Compound	Space group	System	Theory	Remark	Result
amorphous Ga2O3	-	O atom (bonded to 3 Ga; 2.95 Å from the defect) at interstitial H (charge +1; as a hydroxyl; nearest metals Ga at 2.4 Å, Ga at 2.4 Å, Ga at 2.6 Å, Ga at 2.7 Å and Ga at 3.4 Å)	LAK on r²SCAN geometries	such values missed their lab check; a learned potential made the glass	C_Q(¹⁷O) 5.83 MHz
Ge	Fd-3m, #227	F interstitial at the perfect screw (0°) dislocation, Burgers vector 1/2⟨110⟩, line along ⟨110⟩, core structure: glide set, reconstructed with a double period, one defect per 16.1 Å of line	HSE06 on r²SCAN geometries	the same calculation in r2SCAN missed its lab check in Si; an electronic state is unsure	defect–dislocation interaction energy, attraction counted as positive, Fermi energy 0.17 eV above the valence band edge 1.22 eV; defect–dislocation interaction energy, attraction counted as positive, Fermi energy 0.42 eV above the valence band edge 0.72 eV
bare bixbyite In2O3(111)	-	recoil ejection of In from the surface, kick along the outward normal to the In atom, which has 5 In-O bonds to the surface and lies 0.87 Å below the highest atom, 1.78 nm² cell at 0 K	r²SCAN molecular dynamics	not checked against measurements	residual outward E_k of escaped In (est., E_recoil = 17 eV) 2.00 eV
SiO2(101) (α-cristobalite) with 4.9 Si-H per nm²	-	C atom (in C5H9O2; bonded to H, O and 2 C) of reacted acetylacetone (enol) (turned into C5H9O2 (with H from the slab, on Si)), coverage 0.61 per nm²	r²SCAN on r²SCAN+rVV10 geometries	other products may be lower	ground-state Bader charge of C 0.47 e; Q_Bader of C (final state, incl. core-hole charge) -0.62 e; adsorbate Bader electron gain in the core-hole state (overstates charge transfer) 0.10
Ag impurity in the Σ19 (116)[1-10] symmetric tilt boundary of bcc molybdenum	-	1.63 solute atoms per nm²	RPBE	the same calculation in r2SCAN missed its lab check	segregation energy at the most stable site, relative to the most stable site in bulk Mo (negative = bound) -1.29 eV
gaseous ScCp2H	-	name: bis(cyclopentadienyl)hydridoscandium	ωB97X-D3(BJ)	-	zero-point energy 4.776 eV
tetragonal (P42/nmc) ZrO2 with Y on 6.25% of the cation sites and Mo on 3.12% of the cation sites	-	stress-free, one quasi-random Zr29Y2MoO64 cell	HSE06	not checked against measurements	shortest axis of the pseudocubic unit cell 5.092 Å; second-longest pseudocubic lattice parameter 5.107 Å; longest pseudocubic lattice constant 5.199 Å
Al3Sc	Pm-3m, #221	L12 structure, under a constant hydrostatic pressure of 4 GPa, in shear on (111) along [11-2], other stresses relaxed, stress and strain counted from the hydrostatic state	r2SCAN	-	strain perpendicular to the slip plane at a shear strain of 19.8% 3.2 %; strain perpendicular to the slip plane at a shear strain of 21% 3.4 %; strain perpendicular to the slip plane at a shear strain of 22.8% 3.8 %; strain perpendicular to the slip plane at a shear strain of 24.5% 4.0 %
H interstitial in an amorphous In-W mixed oxide (In:W = 5:1 by moles of metal)	-	mean over O sites bonded to 3 In	r2SCAN	a learned potential made the glass; not checked against measurements	energy relative to the average O site, charge +1 -0.31 eV
AlN	-	vanadium-on-Al substitution, net spin 2 μB at charge 0 and 3 μB at charge -1	HSE06	such values missed their lab check	luminescence band width at 0 K for capture of a hole by the defect with charge -1 0.62 eV
Au	Fm-3m, #225	titanium replacing gold at the 60-degree (1/2)⟨110⟩ dislocation, Burgers vector 1/2⟨110⟩, line along ⟨110⟩, glide plane (111), one defect per 8.7 Å of line	r²SCAN on PBEsol geometries	this method missed its lab check in other metals; only the best place tried, as it's hardly bound or is repelled	defect–dislocation binding energy, positive for attraction -0.06 eV
In-Ga-Zn oxide (amorphous, 1:1:4 metal atomic ratio)	-	O atom (bonded to 1 In and 3 Zn at 1.87 to 2.24 Å), defect-free, quenched sample 5	LAK on r²SCAN geometries	such values missed their lab check; a learned potential made the glass; the sign means little, as η is near 1	C_Q(¹⁷O) -1.92 MHz